Calculated properties

1. triclinic S2O3F4 in No. 2: r²SCAN+D4 ρ 2.50 g/cm³